DFT results

triclinic Hg3TaOF5 (P1, no. 1) / r2SCAN+rVV10 / net magnetization 0.00 μB/atom
monoclinic Ta2Ni2H3 (Cm, no. 8), element: H / a learned potential, harmonic, on a structure that the potential relaxed and DFT didn't / MLIP-predicted lowest ω_opt(Γ) (< 0 if imaginary) 96 cm⁻¹ / MLIP highest zone-center phonon frequency without the non-analytical correction 1649 cm⁻¹ / lowest phonon frequency at cell-doubling wavevectors from a machine-learning potential (negative if imaginary) 52 cm⁻¹ / wavenumber of the largest imaginary mode from a machine-learned force field (written as negative, 0 if absent) 0 cm⁻¹ / maximum phonon frequency (machine-learning potential) 1660 cm⁻¹ / MLIP-predicted mean phonon wavenumber 661 cm⁻¹
orthorhombic Na2Pt3Se4 (Fmmm, no. 69) / r2SCAN+rVV10 / ΔH_f -0.58 eV per atom
PbBiPo (P4/nmm) / DFT-r2SCAN / net magnetization 0.00 μB/atom
orthorhombic PMN (Cmmm, no. 65), gap: HSE06, wavelength: 589, thickness: 500 / PBE with spin-orbit coupling, by independent particles and with the shift to HSE06's gap / high-frequency dielectric constant in the independent-particle approximation with spin-orbit coupling 6.88
monoclinic Li4AgCl5 (C2/m, no. 12) / r2SCAN+rVV10 / DOS effective mass of electrons m_de 0.58 mₑ / effective electron mass m_n* in the direction of lowest mass 0.57 mₑ / heaviest principal electron mass 0.68 mₑ / energy of the next band above the CBM at the same k-point, relative to the CBM 2.68 eV / m*_DOS,h 8.54 mₑ / hole effective mass in the lightest direction 1.56 mₑ
tetragonal BaMg4Si2 (P4_2/mnm, no. 136) / DFT-r2SCAN / average volume per atom 23.8 Å³/atom
YAgCd (P-62m) / DFT-PBEsol / average volume per atom 22.2 Å³/atom
monoclinic thallium zirconium chloride (P2_1/c, no. 14) / r2SCAN+rVV10 (remark: with a line 87% as strong at 157 cm⁻¹) / frequency of the most intense Raman mode in the 120–400 cm⁻¹ range 333 cm⁻¹
zinc metagermanate ilmenite / DFT-r2SCAN / high-frequency dielectric constant ε_∞ (r2SCAN) 4.00
monoclinic calcium thiocyanate (Pm, no. 6) / DFT-HSE06 / calculated band gap E_g 4.22 eV
Zr6CoAs2 (P-62m) / DFT-r2SCAN / mass per unit volume 7.21 g cm⁻³ / formation energy with respect to competing phases 11 meV atom⁻¹ / energy of cohesion 5.74 eV per atom / N(E_F) 0.78 per eV per atom
rhombohedral NaSmSe2 (R-3m, no. 166) / PBEsol, with HSE06's band energies / electron momentum scattering time 14 fs / electron mobility μ_e along the most favorable axis, from full electron–phonon matrix elements 55 cm²/Vs / m*_DOS (electrons, HSE06 bands) 1.19 mₑ / n-type Seebeck coefficient magnitude predicted by that model for 10¹⁸ carriers/cm³ 480 uV/K / weighted electron mobility μ(m*_DOS/m_e)^(3/2) 65 cm²/Vs / hole transport lifetime τ_tr 9 fs
hexagonal CaGa2N2 (P6_3/mmc, no. 194) / DFT-HSE06 / assured valence-band Fermi surface complexity factor N_v*K* from HSE06 2.4 / assured m*_DOS,h (HSE06) 0.72 mₑ / smallest vertical energy difference, up to 5 eV, between the electron band and the next band near the conduction band edge in HSE06 1.13 eV / average effective mass of the heavier carrier (HSE06) 0.41 mₑ
trigonal BaAg2Te2 (P-3m1, no. 164) / a fit to the RPA's screening (on r2SCAN's bands) / screening parameter μ 1.21 Å⁻¹
hexagonal In5Sb (P6/mmm, no. 191) / r2SCAN+rVV10 / ΔH_f 0.01 eV per atom
tetragonal Cs2CdH4 (I-4m2, no. 119) / r2SCAN+rVV10 / average volume per atom 24.4 Å³/atom
trigonal LuAlCO (P3m1, no. 156) / DFT-r2SCAN / net magnetization 0.00 μB/atom
YOBr (P4/nmm), temperature: 300, mass of: Br, mass: 103.4 / Boltzmann equation in r2SCAN+rVV10, with Br's mass set to 103.4 / orientation-averaged phonon thermal conductivity at 300 K from the Boltzmann transport equation using r²SCAN and a modified mass for one element 5.12 W m⁻¹ K⁻¹ / lattice thermal conductivity along the most conductive direction at 300 K (BTE, r2SCAN, atomic mass of one element changed) 7.17 W m⁻¹ K⁻¹ / lowest directional κ_L at 300 K (r2SCAN, phonon BTE, mass of one element altered) 1.02 W m⁻¹ K⁻¹ / κ_lat anisotropy ratio (max/min) at 300 K from the r2SCAN phonon BTE with mass substitution on a single element 7.02 / κ_lat (avg., isotopically pure, 300 K, r2SCAN-BTE, mass of one element modified) 5.16 W m⁻¹ K⁻¹ / mean relative phonon linewidth at 300 K (BTE, r2SCAN, one element's mass changed) 1.8 %
spinel magnesium indium sulfide / DFT-r2SCAN / ε_inf 5.61
monoclinic La2Cu (C2/m, no. 12) / DFT-r2SCAN / N(E_F) 0.96 per eV per atom
monoclinic NaBiP2Se6 (P2_1, no. 4) / DFT-r2SCAN / mass per unit volume 4.86 g cm⁻³ / formation energy with respect to competing phases 15 meV atom⁻¹ / energy of cohesion 2.97 eV per atom
ZnAl2SiP4 (Pmc21) / r2SCAN+rVV10 / calculated band gap E_g 1.85 eV
tetragonal K9Ca3Rh4Si4 (P4/nmm, no. 129) / r2SCAN, from the optical spectrum / ħω_p (Drude) 2.81 eV
RbPb2Cl5 (I4/mcm) / DFT-PBEsol / mass per unit volume 5.00 g cm⁻³ [measured: RbPb2Cl5 (monoclinic, P21/c): density 5.041 g/cm³]
Zr2Te (P4/nmm) / r2SCAN+D4 / mass per unit volume 6.90 g cm⁻³ / formation energy with respect to competing phases 78 meV atom⁻¹ / N(E_F) 0.43 per eV per atom
Na4Al3Ge3O12I (P-43n) / G0W0@r2SCAN (with r2SCAN's spin-orbit coupling added) / calculated lowest direct energy gap at the G0W0 level including spin–orbit interaction 6.60 eV / lowest direct bandgap relative to the fundamental bandgap (one-shot GW with spin-orbit interaction) 0.00 eV
VMnGe (F-43m) / DFT-r2SCAN / root-mean-square band velocity at E_F 4.32 10⁵ m/s / ω_p↑² − ω_p↓² (↑ majority spin, ↓ minority spin) -1.3 eV²
Mg2Ir5ZnB2 (P4/mbm) / a learned potential, quasi-harmonic to first order, on a structure that the potential relaxed and DFT didn't / α_L (directional avg., 300 K, ML potential) 8.3 10⁻⁶/K / MLIP-predicted mean CLTE, 300 K to 1000 K 9.1 10⁻⁶/K / thermodynamic Grüneisen parameter at 300 K computed with a machine-learned interatomic potential 1.96 / thermal pressure coefficient αK_T at 300 K (MLIP) 5.50 MPa/K / α_a(300 K) from a machine-learned interatomic potential 8.7 10⁻⁶/K / coefficient of thermal expansion in the b direction at 300 K calculated with a machine learning interatomic potential 8.7 10⁻⁶/K
AlGeSe (R-3m) / a calculation of effective masses (r2SCAN on HSE06+D3's structure, without spin-orbit coupling) / hole effective mass in the lightest direction 0.27 mₑ / VB1–VB2 splitting at the VBM 0.00 eV / minimum energy separation to the next conduction band for states near the CBM 0.26 eV / closest approach in energy of the top valence band to the next lower band around the VBM 0.00 eV
Ta3CAs2 (P63/mmc) / DFT-PBEsol / average volume per atom 14.9 Å³/atom
tetragonal Li2Be(CN2)2 (I-42d, no. 122) / HSE06, of the electrons alone, at long wavelengths / double refraction 0.445 / real part of the refractive index 1.628